First-principles data

compound, symmetry, case, method, remark, surface energy [J/m²]
trigonal LaMnSbO6(11-20) slab, "P312, trigonal", 10.2 Å film, SevenNet-l3i5 (machine-learned potential), -, 1.05
rhombohedral Zr4CuC2N(11-20) slab, "R-3m, rhombohedral", 6.6 Å film, MACE-MPA-0 (machine-learned potential), -, 2.24
hexagonal CsMo3S3(10-10) slab, "P63/m, hexagonal", 8.0 Å film, PET-MAD-S 1.6+D3(BJ) (machine-learned potential), -, 0.32
tetragonal Hf2NiZnN(100) slab, "P4/nmm, tetragonal", 13.6 Å film, GGA-PBEsol, -, 1.78
trigonal PtAg2(10-11) slab, "P-3m1, trigonal", 11.4 Å film, BLYP, doubtful: it includes the strain energy of another functional's geometry, 0.68
hexagonal Ir5Co(10-10) slab, "P-62m, hexagonal", 4.0 Å film, MACE-MPA-0 (machine-learned potential), not the ground state, 2.72
Ca2HfIr3, P63/mmc, "(10-10) surface, 14.7 Å film", GGA-PBEsol, -, 1.53
orthorhombic NbCo(001) slab, "Pnma, orthorhombic", 7.5 Å film, GGA-PBEsol, -, 2.60